A neutral S(W) center (3-fold site) in W₂V₂S₅Te₃ in #6 (24-atom supercell, elemental reference states) was studied in rVV10, where its ΔEf equals 2.28 eV.

A neutral V(Al) center in GaAlS₂Se in #8 (30-atom supercell) was studied in TM, where its largest on-site spin moment equals 0.115 Bohr magnetons.

Within AM05, a W(Mn) center in L12 MnNi₃ in #221 (1 out of 8) (remark: doubtful: it includes the strain energy of another functional's geometry) is found to have a substitutional energy of -0.33 eV.

Ir₈Cu in #139 was studied in r2SCAN meta-GGA, where its computed VBM–CBM gap equals 0.00 eV.

A neutral Ru(Co) center (site 2 of 2) in MoRu₄Co₃ in #35 (32-atom supercell) was studied in r2SCAN meta-GGA, where its electronic DOS in a window of about ±0.4 eV centered on the Fermi energy equals 0.946 states/eV per atom, its electron spin polarization in an energy window around EF equals -7.86 %, its total spin moment per cell equals 13.96 Bohr magnetons and its largest on-site spin moment equals 1.519 Bohr magnetons.

A F(S) center (site 2 of 3) in Hf₃Ta₂S₃Se₇ in #156 (1 out of 9) was studied in r2SCAN meta-GGA, where its electronic DOS in a window of about ±0.4 eV centered on the Fermi energy equals 0.356 states/eV per atom.

Within DFT (PBEsol), PdNiPtSi2 in Pmc21 is found to have an incompressibility of 203 GPa.

A neutral V(Sr) center in SrNiCu₂ in #160 (32-atom supercell) was studied in HSE06 hybrid DFT, where its electronic DOS in a window of about ±0.4 eV centered on the Fermi energy equals 0.330 states/eV per atom.

Within HSE06 hybrid DFT, the (100) surface of Tl2MnSnTe4 in I-42m (4.2 Å film) (remark: not the ground state) is found to have a valence band maximum below the vacuum level of 5.43 eV.

A neutral V(Si) center in TiSiC₂ in #115 (32-atom supercell, elemental reference states) was studied in HSE06 hybrid DFT (remark: doubtful: it includes the strain energy of another functional's geometry), where its ΔEf equals 8.19 eV.

A neutral Sb-on-Al antisite in Al2BiSbO8 in Cmmm (24-atom cell, from the pure elements) was studied in HSE06 hybrid DFT (remark: doubtful: it includes the strain energy of another functional's geometry), where its ΔEf equals 5.58 eV.

A (110)-oriented surface of Ti₈AlSb₂ in #12 (thickness t = 11.8 Å) was studied in r2SCAN meta-GGA (remark: doubtful: it includes the strain energy of another functional's geometry), where its surface energy γ equals 1.87 J m-2.

Within HSE06 hybrid DFT, a (112̄0)-oriented surface of TiCoAl₂ in #166 (thickness t = 4.1 Å) (remark: doubtful: it includes the strain energy of another functional's geometry) is found to have a surface energy γ of 1.61 J m-2.

Within r2SCAN meta-GGA, HfZr₂Co₃ in #164 is found to have an electron spin polarization in an energy window around EF of 58.97 %.

Within EAM (force field), MoPt2Cu in P4/mmm is found to have a V/N of 14.3 Å3/atom.

A Na(Si) center in hexagonal YSi₂ (with 6.25% sodium) was studied in HSE03 (remark: doubtful), where its electronic DOS in a window of about ±0.4 eV centered on the Fermi energy equals 0.439 states/eV per atom.

A Mg(In) center (6-fold site) in Pt₂In₃ in #164 (1 out of 18) was studied in r2SCAN+SOC (remark: doubtful: it includes the strain energy of another functional's geometry), where its substitutional energy equals -0.77 eV.

YCuO₃ in #57 was studied in HSE06 hybrid DFT, where its computed VBM–CBM gap equals 2.59 eV.

Within DFT-LDA, O substituting for N in Ni3ZnN in Pm-3m (1 in 8) is found to have an electronic DOS in a window of about ±0.4 eV centered on the Fermi energy of 0.739 states/eV per atom.

Within DFT (PBEsol), Ge substituting for Sn in RuSn2 in I4/mcm (6.25% Ge) is found to have an electronic DOS in a window of about ±0.4 eV centered on the Fermi energy of 0.654 states/eV per atom.

Within DFT (PBEsol), Pb4Sn4Se2TeS5 in Pm is found to have a V/N of 26.2 Å3/atom.

A slab cut parallel to the (001) plane of MoIrAl (thickness ≈ 11 Å, indexed as {10-10} in the underlying hexagonal cell, Ru substituted for the outermost Al) was studied in r2SCAN meta-GGA, where its electronic DOS in a window of about ±0.2 eV centered on the Fermi energy equals 0.756 states/eV per atom, its electron spin polarization in an energy window around EF equals -1.47 % and its largest on-site spin moment equals 1.617 Bohr magnetons.

Zr4Ag3AuZn8 in Imm2 was studied in r2SCAN+rVV10+SOC (remark: doubtful: it includes the strain energy of another functional's geometry), where its formation enthalpy equals -0.27 eV per atom.

Within optB88-vdW, a (100)-oriented surface of TaFe₂Pt in #119 (thickness t = 5.6 Å) (remark: doubtful: it includes the strain energy of another functional's geometry) is found to have a surface energy γ of 2.91 J m-2.

A (101)-oriented surface of LaSc₅Rh₄ in #123 (thickness t = 12.6 Å) was studied in DFT (PBEsol), where its work function equals 3.61 eV.

Within r2SCAN meta-GGA, a (100)-oriented surface of Fe₄CoPt₃ in #139 (thickness t = 3.8 Å) is found to have an electronic DOS in a window of about ±0.2 eV centered on the Fermi energy of 0.897 states/eV per atom and a largest on-site spin moment of 3.429 Bohr magnetons.

A (110)-oriented surface of MgZnSi₂O₆ in #15 (thickness t = 12.9 Å) was studied in DFT-LDA (remark: doubtful: it includes the strain energy of another functional's geometry), where its surface energy γ equals 1.30 J m-2.

Pd₈CdAu₇Bi₂ in #8 was studied in HSE06 hybrid DFT, where its electronic DOS in a window of about ±0.4 eV centered on the Fermi energy equals 0.295 states/eV per atom.

A (100)-oriented surface of BaSrPtO₃ in #12 (thickness t = 12.9 Å) was studied in DFT (PBEsol), where its surface energy γ equals 0.59 J m-2.

A neutral Si(Ru) center in RuCo₃Ge₃Si in #146 (32-atom supercell, elemental reference states) was studied in PET-OMat-S (machine-learned potential), where its ΔEf equals 2.57 eV.

Y₃LuW₄N₁₂ in #5 was studied in optPBE-vdW, where its harmonic average of the effective mass of holes over crystal directions equals 1.002 m_0.

A Cd(Sb) center in a sheet of ScSbSe₃ (1 out of 4) was studied in r2SCAN meta-GGA (remark: doubtful), where its work function equals 6.24 eV.